First-principles data

Crystal; Case; Method; Remark; Fermi level, counted upwards from the conduction band minimum, at which the ion takes two electrons and parts into a neutral O vacancy and a distant ion (charge +1) [eV]
F on O's site in amorphous In-Ga-Zn oxide (In:Ga:Zn = 1:2:1); at an O site originally bonded to Ga at 1.95 Å, Ga at 1.98 Å, Zn at 2.03 Å, In at 2.16 Å; HISS; "a learned potential made the glass; not checked against measurements; one site in one model"; 0.39
F-doped amorphous Ga-Zn-O (one F_O, Ga:Zn = 1:2); on a threefold-coordinated O site with Ga (1.86, 1.88 Å) and Zn (1.96 Å) neighbors in the pristine host; HISS; "a learned potential made the glass; not checked against measurements; one site in one model"; -0.12
Cl-doped amorphous Ga-Zn-O (one Cl_O, Ga:Zn = 1:5); O site, originally CN = 4 with r(O–Zn) = 1.82, 2.05, 2.12, 2.18 Å; HISS; "a learned potential made the glass; not checked against measurements; one site in one model; includes a lasting rearrangement of the glass"; 0.20